HISS run on V3Mo2Rh (space group P4/mmm), (101) slab, 5.7 Å film finished: computed energy band gap = 0.00 eV
hybrid DFT (HSE06) run on Y8Co3CuS4 (space group Cm) finished: computed energy band gap = 0.00 eV
r²SCAN+rVV10+SOC run on LaTlI (space group P-3m1), two-dimensional (2D) nanosheet, 1 layer finished: computed energy band gap = 0.50 eV
hybrid DFT (HSE06) run on CsLiCl2 (space group P4/nmm) finished: computed energy band gap = 6.36 eV
BLYP run on Pd3PtGe2 (space group C2/c), (001) surface, 5.7 Å film finished: computed energy band gap = 0.00 eV
hybrid DFT (HSE06) run on ScPd2AgGa2 (space group P-3m1) finished: computed energy band gap = 0.00 eV
hybrid DFT (HSE06) run on B3 beryllium selenide finished: computed energy band gap = 3.50 eV [expt.: band gap = 4.2 eV]
DFT (PBEsol) run on rammelsbergite (NiAs2) (space group Pnnm), (100) surface, 9.5 Å film finished: computed energy band gap = 0.00 eV [expt.: bulk NiAs2 (β, rammelsbergite, marcasite type, Pnnm): band gap = 0.05 eV (ceramic, thermal gap, approximate, from data at 400-500 K, resistivity vs temperature)]
r²SCAN+SOC run on SrMgZnGe2 (space group I-4m2) finished: computed energy band gap = 0.00 eV
HSE03 run on LaY2RhPd2Sn3 (space group Amm2), (010) slab, 19.4 Å film finished: computed energy band gap = 0.00 eV
r²SCAN+rVV10 run on Ta6CrRu (space group I4/mmm), (100) slab, 11.2 Å film finished: computed energy band gap = 0.00 eV
mBEEF run on Ba5AuAg4 (space group P4/mmm) finished: computed energy band gap = 0.00 eV
hybrid DFT (HSE06) run on Co2Ge3, (010) slab, about 10 Å thick finished: computed energy band gap = 0.00 eV
hybrid DFT (HSE06) run on YIr2GaSi (space group P4/nmm) finished: computed energy band gap = 0.00 eV
DSH run on MgZn3C4N8 (space group R-3m) finished: computed energy band gap = 4.61 eV
hybrid DFT (HSE06) run on Mg2Y2Cu (space group Ibam), (100) slab, 12.7 Å film finished: computed energy band gap = 0.00 eV
hybrid DFT (HSE06) run on Hf5Pd3 (space group P4/mmm), (110) surface, 11.4 Å film finished: computed energy band gap = 0.00 eV
hybrid DFT (HSE06) run on Y2NiPdSi (space group Cm) finished: computed energy band gap = 0.00 eV
DFT (r2SCAN) run on TaIr2, (010) film, about 12 Å thick finished: computed energy band gap = 0.00 eV
BEEF-vdW run on Sr3In4Al2 (space group C2/m) finished: computed energy band gap = 0.00 eV
rVV10 run on Zr2TiSe3Te3 (space group Cm), sheet, 1 layer finished: computed energy band gap = 0.00 eV
hybrid DFT (HSE06) run on NbPd8 (space group I4/mmm), (100) surface, 12.4 Å film finished: computed energy band gap = 0.00 eV
HSE12s run on Mg4La2IrRh (space group Amm2), (010) slab, 6.2 Å film finished: computed energy band gap = 0.00 eV
HISS run on Mn4GaAl (space group Cmmm) finished: computed energy band gap = 0.00 eV
DFT (r2SCAN) run on Cs2TlCl5 (space group I4mm), (100) slab, 19.3 Å film finished: computed energy band gap = 2.66 eV
hybrid DFT (HSE06) run on BiMnSe3 (space group P21/m), (010) slab, 3.6 Å film (remark: doubtful) finished: computed energy band gap = 0.46 eV
DFT (r2SCAN) run on NbAu2 (space group I4/mmm) finished: computed energy band gap = 0.00 eV
HISS run on TiNi3Zn2 (space group P-3m1), (10-10) slab, 7.1 Å film finished: computed energy band gap = 0.00 eV
HSEsol run on Fe2PtNi (space group I-4m2), (100) slab, 5.5 Å film finished: computed energy band gap = 0.00 eV
hybrid DFT (HSE06) run on SrPd2In (space group P63/mmc), (10-10) slab, 4.0 Å film finished: computed energy band gap = 0.00 eV
hybrid DFT (HSE06) run on Ru2Ir2CuAl3 (space group R-3m), (11-20) slab, 6.3 Å film finished: computed energy band gap = 0.00 eV
hybrid DFT (HSE06) run on Ti2TaGe6 (space group C222), (001) slab, 13.5 Å film finished: computed energy band gap = 0.00 eV